{"compound": "monoclinic Ca3Cu3Ga", "space_group": "C2/m", "method": "r²SCAN", "permittivity at 633 nm (ε1)": -9.1, "permittivity at 633 nm (ε2)": 12}
{"compound": "monoclinic Cu5Au6Al", "space_group": "P2/m", "method": "r²SCAN", "permittivity at 633 nm (ε1)": -12, "permittivity at 633 nm (ε2)": 7.0}
{"compound": "orthorhombic TaVW14", "space_group": "Cmmm", "method": "r²SCAN", "permittivity at 633 nm (ε1)": 0.23, "permittivity at 633 nm (ε2)": 25}
{"compound": "orthorhombic Y3Rh4P4", "space_group": "Immm", "method": "r²SCAN", "permittivity at 633 nm (ε1)": 6.8, "permittivity at 633 nm (ε2)": 17}
{"compound": "orthorhombic ZrRhPtCu", "space_group": "Pmmm", "method": "r²SCAN", "permittivity at 633 nm (ε1)": 26, "permittivity at 633 nm (ε2)": 40}
{"compound": "orthorhombic Ca2Cu3Ga4", "space_group": "Fmmm", "method": "r²SCAN", "permittivity at 633 nm (ε1)": -16, "permittivity at 633 nm (ε2)": 17}
{"compound": "orthorhombic Sr2Ir5B4", "space_group": "Fmmm", "method": "r²SCAN", "permittivity at 633 nm (ε1)": 7.8, "permittivity at 633 nm (ε2)": 19}
{"compound": "hexagonal ZrCuP", "space_group": "P-6m2", "method": "r²SCAN", "permittivity at 633 nm (ε1)": 2.6, "permittivity at 633 nm (ε2)": 19}
{"compound": "monoclinic CaPt3Si2", "space_group": "C2/m", "method": "r²SCAN", "permittivity at 633 nm (ε1)": -6.8, "permittivity at 633 nm (ε2)": 17}
{"compound": "hexagonal InZr4N3", "space_group": "P6_3/mmc", "method": "r²SCAN", "permittivity at 633 nm (ε1)": -4.3, "permittivity at 633 nm (ε2)": 25}
{"compound": "La4AgZn", "space_group": "P4/mmm", "method": "r²SCAN", "permittivity at 633 nm (ε1)": -7.0, "permittivity at 633 nm (ε2)": 23}
{"compound": "hexagonal MoP", "method": "r²SCAN", "permittivity at 633 nm (ε1)": 15, "permittivity at 633 nm (ε2)": 18}
{"compound": "Ba2Au3Sn", "space_group": "Imm2", "method": "r²SCAN", "permittivity at 633 nm (ε1)": -1.6, "permittivity at 633 nm (ε2)": 12}
{"compound": "orthorhombic SrMgZn2", "space_group": "Pnma", "method": "r²SCAN", "permittivity at 633 nm (ε1)": -13, "permittivity at 633 nm (ε2)": 9.8}
{"compound": "tetragonal Pt3Cu12Au", "space_group": "P4/mmm", "method": "r²SCAN", "permittivity at 633 nm (ε1)": -12, "permittivity at 633 nm (ε2)": 18}
{"compound": "tetragonal Cu12ZnGe3", "space_group": "P4/mmm", "method": "r²SCAN", "permittivity at 633 nm (ε1)": -16, "permittivity at 633 nm (ε2)": 6.4}